formula	symmetry	system	method	remark	result
α-In$_2$Se$_3$-type Ga$_2$S$_3$ monolayer	-	biaxially strained by -2%, initialized in a polar state and then relaxed, six-coordinate metal layer above the four-coordinate one	LDA	not checked against measurements	VBM energy with the top-side vacuum level set to zero -6.763 eV; conduction band minimum relative to the top vacuum level -5.173 eV
amorphous Ga-Zn oxide (Ga:Zn = 5:1)	-	O vacancy holding two H (charge +1; as one H on metal and a hydroxyl; the missing O was bonded to 3 Ga; nearest metals Ga at 1.8 Å, Ga at 1.9 Å, Ga at 2.3 Å, Zn at 2.8 Å and Ga at 3.0 Å)	LAK on r2SCAN geometries	not checked against measurements; a learned potential made the glass; this form is never the stable one in HSE06	overall ESR hyperfine broadening from In, Ga and H nuclei (standard deviation σ) 119.3 mT; square root of the second central moment of the full EPR spectrum due to In, Ga and H hyperfine interactions without the nucleus contributing most 4.9 mT; spin PR (fraction of the ~170-atom supercell) 0.027
W-substituted SnO$_2$ (P42/mnm, Sn-site dopant fraction x = 6.25%, N_W = 1.7×10²¹ cm⁻³)	-	periodic neutral impurities, r2SCAN lattice of the undoped host, spin-orbit coupling neglected	r²SCAN	not checked against measurements; dopant states pin the Fermi level, so the carrier count is an estimate	calculated mean in-gap impurity-band position ⟨E$_{IB}$⟩ − E$_{VBM}$ (majority spin) 1.81 eV; calculated minimum energy E$_{min}$ of the impurity-derived majority-spin gap states (vs. VBM) 1.67 eV; calculated top of the majority-spin in-gap impurity band relative to the VBM 1.88 eV; filling fraction of the dopant-induced majority-spin band in the gap 100 %; projection of the spin-up (majority) in-gap impurity band onto the W atom 72 %; degree of localisation of the majority-spin in-gap impurity band on the atoms neighbouring W 7 %
Si(100) (2×1) reconstructed surface with every dimer atom capped by one H	-	reaction Si-H* + TiI4 → Si-I* + TiHI3, cell footprint 1.18 nm², gas pressure set to 10 Pa	transition-state theory on r2SCAN+rVV10	not checked against measurements	E$_a$ for desorption of the gaseous product (Arrhenius, 250 °C) 0.59 eV; base-10 logarithm of the Arrhenius A factor for release of the gaseous product from the surface, in s⁻¹, at 250 °C 18.5; 250 °C desorption rate constant of the gaseous product, as log10(k/s⁻¹) 12.8
moly disilicide (MoSi$_2$)	I4/mmm	P incorporated on the Si sublattice (P$_{\mathrm{Si}}$)	RPBE + defect scattering theory	not checked against measurements; only the initial slope, as a whole at.% may add far less; may not be converged with the cell's size	isotropic average of the dilute-limit defect resistivity per at.% 11.2 μΩ cm per at.%
β-Si3N4(0001) with 6.0 NH2 and 6.0 NH per nm²	-	Cl atom (in BCl2H5HfN3; bonded to B; one of 2 alike) of the adsorbed product of the step Hf-N-H* + BCl3 → Hf-N-BCl2* + HCl (earlier: HfCl4 binds at N-H and loses Cl as HCl, then NH3 replaces the grafted group's Cl with NH2, releasing HCl (three times)), coverage 0.67 per nm²	r2SCAN ΔSCF on r2SCAN+rVV10 geometries	not checked against measurements; the product may have lower forms	Cl 2p3/2 CLS vs. B-bonded Cl in gas-phase BCl$_3$ -4.68 eV; initial-state contribution to the Cl 2p3/2 core-level shift relative to Cl bonded to B in gas-phase BCl$_3$ -3.48 eV; electronic relaxation part of the chlorine 2p3/2 XPS shift, referenced to Cl attached to B in BCl$_3$ vapour -1.20 eV
3C-SiC	F-43m	Ir on C's site, charge +1, no free-carrier scattering	r2SCAN + T-matrix and Boltzmann transport	this method missed its lab check on dopants that give free carriers; the defect's scattering is probably a little low	number density of defects degrading the 300 K lattice thermal conductivity by 10% 2.6e+18 cm⁻³; number density of defects degrading the 300 K lattice thermal conductivity by 50% 3.9e+19 cm⁻³
a-HfO$_2$ with OH coverage of 6.7 nm⁻²	-	C atom (in C3H7Cl2Si; bonded to 2 H and 2 C) of reacted Si(nPr)Cl3 (split into C3H7Cl2Si (on O) and Cl (on Hf)), 0.84 nm⁻² coverage	r2SCAN ΔSCF on r2SCAN+rVV10 geometries	its lab check passed, but had no case like this; one small patch, and a learned potential made the glass; other products may be lower	C 1s BE (vs. E$_{vac}$ of the adsorbate-free surface, one-point calibration to experiment) 289.55 eV